Calculated properties

rhombohedral CuY2Mg3 (R-3m, No. 166) / HISS / density of states within about 0.4 eV of the Fermi level: 0.632 states/eV per atom
monoclinic AlSc3Se4Te2 (C2, No. 5) / HSE06 / shear modulus (Hill average): 28.02 GPa / Young's modulus (Hill average): 70.27 GPa / highest zone-centre vibration of the computed cell: 308.1 cm⁻¹ / energy of mixing from Sc2Se2Te and Al2Se2Te in the Immm structure: 22.79 meV/atom / Poisson's ratio (Hill average): 0.254 / longitudinal speed of sound in a polycrystal: 4.285 km/s
(010)-oriented orthorhombic Au2NiLa surface (Cmcm, No. 63), 14.6 Å film / HISS / work function: 2.6 eV
Cu2CdSnS2Se2 (Fmm2), P substituting for Se, 1 in 8 / BLYP (remark: doubtful: it includes the strain energy of another functional's geometry) / substitution energy: 0.9 eV
rhombohedral Zn2CsBO3Cl2 (R32, No. 155), neutral V_Cs, 36-atom cell / PBEsol (remark: doubtful: the moment doesn't fit the electron count, so bands are partly filled on this k-mesh) / computed widest gap near the Fermi level: 4.107 eV / computed gap between filled and empty levels: 0.000 eV
orthorhombic ZnAg2SiS4 (Pmn2_1, No. 31) / r2SCAN / mean electron mass: 0.23 electron masses
monoclinic SnInAu6Sc8 (C2/m, No. 12) / r2SCAN / density: 9.097 g/cm³ / mean distance to the nearest neighbour: 2.862 Å / lattice constant a: 16.07 Å / lattice constant b: 4.832 Å / lattice constant c: 8.493 Å / β of the conventional cell: 100.8 °
Ba2Cu2S3O (Fmmm) / r2SCAN / elastic Debye temperature: 281.1 K
Au5Ag2In6Sb2 (P1), Sn substituting for In (site 4 of 6), 1 in 12 / HSE06 / density of states within about 0.4 eV of the Fermi level: 0.279 states/eV per atom
tetragonal IrMg2Si2 (P4/mbm, No. 127), neutral Si_Mg, 40-atom cell, from the pure elements / OFR2 (remark: doubtful: it includes the strain energy of another functional's geometry) / defect formation energy: 1.0 eV
tetragonal AlGaAg2O4 (I-4, No. 82) / DD-RSH-CAM / computed widest gap near the Fermi level: 3.450 eV / computed gap between filled and empty levels: 3.450 eV
spinel ZnGa2O4 (Fd-3m), Rh substituting for Zn, 1 in 4 / r2SCAN+rVV10 / substitution energy: 4.2 eV
(100)-oriented tetragonal SnFe2U2 surface (P4/mbm, No. 127), 7.2 Å film / SOGGA / net moment: 0.3 μB per atom
orthorhombic NiGe (Pnma), (001) surface, 8.6 Å film / r2SCAN / surface energy: 1.6 J/m²
Cd5OS4 (I-4m2), (100) surface, 6.1 Å film / r2SCAN+D3(BJ) (remark: doubtful: the cells may differ in a second way, such as a distortion that only some of them made, so their differences needn't come from the stated change) / electron affinity: 4.3 eV
(110)-oriented CsCl-type CdLu surface (Pm-3m, No. 221), 15.3 Å film / HSE06 / work function: 3.8 eV